Ti5NbRh4 (P4/mmm) by r²SCAN → free-carrier plasma energy without interband screening 4.24 eV, lowest of the three principal unscreened plasma energies 2.11 eV, lowest bulk plasmon energy 11.11 eV, fraction of incident sunlight absorbed by an opaque specimen 40 %, T_lum (film thickness 10 nm) 26 %, hyperbolic bandwidth 0.00 eV
Hf2Pd4In3 (P-3m1) by r²SCAN → free-carrier plasma energy without interband screening 3.53 eV, lowest of the three principal unscreened plasma energies 3.10 eV, lowest bulk plasmon energy 12.54 eV, fraction of incident sunlight absorbed by an opaque specimen 46 %, T_lum (film thickness 10 nm) 31 %, hyperbolic bandwidth 0.00 eV
HfTiP2 (P-3m1) by r²SCAN → free-carrier plasma energy without interband screening 3.01 eV, lowest of the three principal unscreened plasma energies 2.16 eV, lowest bulk plasmon energy 19.65 eV, localized surface plasmon resonance quality factor −ε_1/ε_2 at 633 nm 0.16, fraction of incident sunlight absorbed by an opaque specimen 45 %, T_lum (film thickness 10 nm) 30 %
MgPt7Sb2P2 (I4/mmm) by r²SCAN → free-carrier plasma energy without interband screening 4.28 eV, lowest of the three principal unscreened plasma energies 3.25 eV, lowest bulk plasmon energy 17.00 eV, fraction of incident sunlight absorbed by an opaque specimen 37 %, T_lum (film thickness 10 nm) 16 %, hyperbolic bandwidth 0.00 eV
Mg3TiRh4 (R-3m) by r²SCAN → free-carrier plasma energy without interband screening 5.24 eV, lowest of the three principal unscreened plasma energies 4.98 eV, lowest bulk plasmon energy 8.23 eV, fraction of incident sunlight absorbed by an opaque specimen 40 %, T_lum (film thickness 10 nm) 22 %, hyperbolic bandwidth 0.00 eV
TaW2 (C2/m) by r²SCAN → free-carrier plasma energy without interband screening 6.51 eV, lowest of the three principal unscreened plasma energies 6.05 eV, localized surface plasmon resonance quality factor −ε_1/ε_2 at 633 nm 0.08, fraction of incident sunlight absorbed by an opaque specimen 37 %, T_lum (film thickness 10 nm) 21 %, hyperbolic bandwidth 0.00 eV
Cu5AuZn6 (Cmmm) by r²SCAN → free-carrier plasma energy without interband screening 8.60 eV, lowest of the three principal unscreened plasma energies 8.45 eV, lowest bulk plasmon energy 11.85 eV, localized surface plasmon resonance quality factor −ε_1/ε_2 at 633 nm 1.9, fraction of incident sunlight absorbed by an opaque specimen 18 %, T_lum (film thickness 10 nm) 38 %
Ba3Sn2Ge2 (Immm) by r²SCAN → free-carrier plasma energy without interband screening 2.80 eV, lowest of the three principal unscreened plasma energies 1.44 eV, lowest bulk plasmon energy 10.57 eV, fraction of incident sunlight absorbed by an opaque specimen 57 %, T_lum (film thickness 10 nm) 32 %, hyperbolic bandwidth 0.09 eV
CaLaNiSi (R3m) by r2SCAN+rVV10 → free-carrier plasma energy without interband screening 2.94 eV, lowest of the three principal unscreened plasma energies 1.91 eV, lowest bulk plasmon energy 12.17 eV, localized surface plasmon resonance quality factor −ε_1/ε_2 at 633 nm 0.31, fraction of incident sunlight absorbed by an opaque specimen 44 %, T_lum (film thickness 10 nm) 42 %
Mg6Ga5Bi (Cmmm) by r²SCAN → free-carrier plasma energy without interband screening 8.26 eV, lowest of the three principal unscreened plasma energies 7.27 eV, lowest bulk plasmon energy 13.05 eV, localized surface plasmon resonance quality factor −ε_1/ε_2 at 633 nm 0.81, fraction of incident sunlight absorbed by an opaque specimen 19 %, T_lum (film thickness 10 nm) 18 %
ordered ZrCu2Ga0.5Al0.5 (P-3m1) by r²SCAN → free-carrier plasma energy without interband screening 3.73 eV, lowest of the three principal unscreened plasma energies 3.68 eV, lowest bulk plasmon energy 14.63 eV, fraction of incident sunlight absorbed by an opaque specimen 50 %, T_lum (film thickness 10 nm) 20 %, hyperbolic bandwidth 0.00 eV
Au2BiSb2 (R-3m) by r2SCAN+rVV10 → free-carrier plasma energy without interband screening 5.63 eV, lowest of the three principal unscreened plasma energies 5.33 eV, lowest bulk plasmon energy 11.48 eV, localized surface plasmon resonance quality factor −ε_1/ε_2 at 633 nm 0.34, fraction of incident sunlight absorbed by an opaque specimen 33 %, T_lum (film thickness 10 nm) 21 %
HfTiMoRh (P4mm) by r²SCAN → free-carrier plasma energy without interband screening 4.57 eV, lowest of the three principal unscreened plasma energies 4.20 eV, lowest bulk plasmon energy 12.71 eV, fraction of incident sunlight absorbed by an opaque specimen 38 %, T_lum (film thickness 10 nm) 19 %, hyperbolic bandwidth 0.00 eV
Sc3Zr3RuTe2 (P-62m) by r²SCAN → free-carrier plasma energy without interband screening 2.55 eV, lowest of the three principal unscreened plasma energies 1.35 eV, lowest bulk plasmon energy 15.72 eV, localized surface plasmon resonance quality factor −ε_1/ε_2 at 633 nm 0.13, fraction of incident sunlight absorbed by an opaque specimen 42 %, T_lum (film thickness 10 nm) 26 %
Hf2Al3 (P4/m) by r²SCAN → free-carrier plasma energy without interband screening 3.65 eV, lowest of the three principal unscreened plasma energies 3.35 eV, lowest bulk plasmon energy 16.87 eV, fraction of incident sunlight absorbed by an opaque specimen 43 %, T_lum (film thickness 10 nm) 22 %, hyperbolic bandwidth 0.00 eV
Sr2MgPt4In3 (P-4m2) by r²SCAN → free-carrier plasma energy without interband screening 4.61 eV, lowest of the three principal unscreened plasma energies 3.88 eV, lowest bulk plasmon energy 10.73 eV, localized surface plasmon resonance quality factor −ε_1/ε_2 at 633 nm 0.81, fraction of incident sunlight absorbed by an opaque specimen 33 %, T_lum (film thickness 10 nm) 39 %
HfCu2P2 (P-3m1) by r²SCAN → free-carrier plasma energy without interband screening 2.59 eV, lowest of the three principal unscreened plasma energies 2.43 eV, lowest bulk plasmon energy 7.97 eV, fraction of incident sunlight absorbed by an opaque specimen 53 %, T_lum (film thickness 10 nm) 29 %, hyperbolic bandwidth 0.00 eV
TiWMn2 (Fm-3m) by r²SCAN → free-carrier plasma energy without interband screening 3.58 eV, lowest bulk plasmon energy 10.98 eV, fraction of incident sunlight absorbed by an opaque specimen 40 %, T_lum (film thickness 10 nm) 8 %, interband ε_2 averaged over 800–2500 nm 21
Nb14MoPd (P4/mmm) by r²SCAN → free-carrier plasma energy without interband screening 6.36 eV, lowest of the three principal unscreened plasma energies 6.26 eV, lowest bulk plasmon energy 11.25 eV, localized surface plasmon resonance quality factor −ε_1/ε_2 at 633 nm 0.42, fraction of incident sunlight absorbed by an opaque specimen 30 %, T_lum (film thickness 10 nm) 17 %
Cu2AuSiSe4 (I-42m) by r²SCAN → free-carrier plasma energy without interband screening 2.41 eV, lowest of the three principal unscreened plasma energies 2.19 eV, lowest bulk plasmon energy 16.02 eV, fraction of incident sunlight absorbed by an opaque specimen 70 %, T_lum (film thickness 10 nm) 68 %, hyperbolic bandwidth 0.00 eV
LaZn2Ge (P4/mmm) by r²SCAN → free-carrier plasma energy without interband screening 5.33 eV, lowest of the three principal unscreened plasma energies 5.23 eV, lowest bulk plasmon energy 13.45 eV, localized surface plasmon resonance quality factor −ε_1/ε_2 at 633 nm 0.67, fraction of incident sunlight absorbed by an opaque specimen 31 %, T_lum (film thickness 10 nm) 23 %
Mg8Ni2In (C2/m) by r²SCAN → free-carrier plasma energy without interband screening 5.04 eV, lowest of the three principal unscreened plasma energies 4.53 eV, lowest bulk plasmon energy 11.04 eV, localized surface plasmon resonance quality factor −ε_1/ε_2 at 633 nm 0.95, fraction of incident sunlight absorbed by an opaque specimen 23 %, T_lum (film thickness 10 nm) 20 %
Y3SiS2 (P-3m1) by r²SCAN → free-carrier plasma energy without interband screening 3.99 eV, lowest of the three principal unscreened plasma energies 3.90 eV, lowest bulk plasmon energy 16.87 eV, fraction of incident sunlight absorbed by an opaque specimen 58 %, T_lum (film thickness 10 nm) 48 %, hyperbolic bandwidth 0.00 eV
Sr3Ca2Ag4 (C2/m) by r²SCAN → free-carrier plasma energy without interband screening 3.42 eV, lowest of the three principal unscreened plasma energies 2.71 eV, lowest bulk plasmon energy 4.18 eV, spectral width of the transmission window above the plasmon 0.00 eV, localized surface plasmon resonance quality factor −ε_1/ε_2 at 633 nm 1.2, fraction of incident sunlight absorbed by an opaque specimen 29 %
BaAg3Ga (Fmm2) by r²SCAN → free-carrier plasma energy without interband screening 3.49 eV, lowest of the three principal unscreened plasma energies 3.23 eV, lowest bulk plasmon energy 7.95 eV, localized surface plasmon resonance quality factor −ε_1/ε_2 at 633 nm 0.63, fraction of incident sunlight absorbed by an opaque specimen 36 %, T_lum (film thickness 10 nm) 30 %
Ca2Au3Zn4Al (P-4m2) by r²SCAN → free-carrier plasma energy without interband screening 5.68 eV, lowest of the three principal unscreened plasma energies 3.98 eV, lowest bulk plasmon energy 10.86 eV, localized surface plasmon resonance quality factor −ε_1/ε_2 at 633 nm 1.1, fraction of incident sunlight absorbed by an opaque specimen 25 %, T_lum (film thickness 10 nm) 32 %
Sr2Pd3GaSn4 (P-4m2) by r²SCAN → free-carrier plasma energy without interband screening 4.79 eV, lowest of the three principal unscreened plasma energies 3.33 eV, lowest bulk plasmon energy 12.10 eV, localized surface plasmon resonance quality factor −ε_1/ε_2 at 633 nm 0.60, fraction of incident sunlight absorbed by an opaque specimen 37 %, T_lum (film thickness 10 nm) 36 %
AgAu3Ga2 (C2/c) by r²SCAN → free-carrier plasma energy without interband screening 5.83 eV, lowest of the three principal unscreened plasma energies 4.84 eV, localized surface plasmon resonance quality factor −ε_1/ε_2 at 633 nm 0.74, fraction of incident sunlight absorbed by an opaque specimen 26 %, T_lum (film thickness 10 nm) 19 %, hyperbolic bandwidth 0.00 eV
NiIrTe4 (P2/m) by r2SCAN+rVV10 → free-carrier plasma energy without interband screening 3.69 eV, lowest of the three principal unscreened plasma energies 2.64 eV, lowest bulk plasmon energy 19.21 eV, localized surface plasmon resonance quality factor −ε_1/ε_2 at 633 nm 0.17, fraction of incident sunlight absorbed by an opaque specimen 43 %, T_lum (film thickness 10 nm) 26 %
Fe2CrGe (F-43m) by r²SCAN → free-carrier plasma energy without interband screening 2.38 eV, lowest bulk plasmon energy 18.72 eV, fraction of incident sunlight absorbed by an opaque specimen 47 %, T_lum (film thickness 10 nm) 24 %, interband ε_2 averaged over 800–2500 nm 27
Sc5Ni2Ga5 (C2/m) by r²SCAN → free-carrier plasma energy without interband screening 2.55 eV, lowest bulk plasmon energy 14.38 eV, fraction of incident sunlight absorbed by an opaque specimen 46 %, T_lum (film thickness 10 nm) 23 %, hyperbolic bandwidth 0.00 eV, interband ε_2 averaged over 800–2500 nm 31
TiPt6Zn (P4/mmm) by r²SCAN → free-carrier plasma energy without interband screening 4.57 eV, lowest of the three principal unscreened plasma energies 4.39 eV, lowest bulk plasmon energy 21.10 eV, fraction of incident sunlight absorbed by an opaque specimen 37 %, T_lum (film thickness 10 nm) 9 %, hyperbolic bandwidth 0.00 eV